{"formula": "orthorhombic SrMg4Ga2(100) surface", "sg": "Cmmm", "case": "slab thickness = 9.0 Å", "xc": "PBEsol", "calculated bandgap energy [eV]": 0.00}
{"formula": "delta′-strontium metasilicate", "sg": "P21/c", "xc": "PBEsol", "formation enthalpy [eV atom⁻¹]": -3.06, "experiment": "SrSiO3 (C2/c): formation enthalpy = -371.2 kcal/mol (single crystal, 298 K)"}
{"formula": "orthorhombic Ni3Ag3Sn2", "sg": "Pmm2", "case": "neutral Ni-on-Sn antisite defect (Ni_Sn) (site 2 of 2), 32-atom host supercell, chemical potentials taken from the elemental phases", "xc": "PBEsol", "E_f [eV]": 1.09}
{"formula": "Cs2ThCl6", "sg": "P-3m1", "case": "neutral Cl vacancy, 27-atom cell", "xc": "PBEsol", "M_tot per cell [μB]": 1, "maximum spin magnetic moment on a single atom [μB]": 0.250}
{"formula": "monoclinic Ag3LaGa2O6", "sg": "C2/m", "xc": "PBEsol", "Debye temperature derived from elastic moduli [K]": 325.4}
{"formula": "Hf2Ta6SiGe3", "sg": "C2", "xc": "r2SCAN", "formation enthalpy [eV atom⁻¹]": -0.48}
{"formula": "tetragonal TaAu4", "sg": "I4/mmm", "xc": "HSE06", "average DOS within approximately ±0.4 eV of the Fermi level [states/eV per atom]": 0.360}
{"formula": "rhombohedral Mg4Au3Bi", "sg": "R-3m", "case": "neutral B interstitial (B_i), 32-atom host supercell, chemical potentials taken from the elemental phases", "xc": "MACE-MPA-0 (machine-learned potential)", "E_f [eV]": 2.17}
{"formula": "cubic TiW2Mn", "sg": "F-43m", "xc": "PBEsol+SOC", "average DOS within approximately ±0.2 eV of the Fermi level [states/eV per atom]": 0.611}
{"formula": "monoclinic FeCo2(001) surface", "sg": "C2/m", "case": "slab thickness = 11.9 Å", "xc": "r2SCAN", "remark": "doubtful: it includes the strain energy of another functional's geometry", "E_surf [J/m2]": 2.91}
{"formula": "SnGeSe2", "sg": "P3m1", "case": "neutral Ge-on-Sn antisite (site 2 of 3), 36-atom cell, from the pure elements", "xc": "PET-MAD-S 1.6 (machine-learned potential)", "E_f [eV]": 0.47}
{"formula": "tetragonal Y3ScIn4", "sg": "P4/mmm", "xc": "PBEsol", "calculated bandgap energy [eV]": 0.00}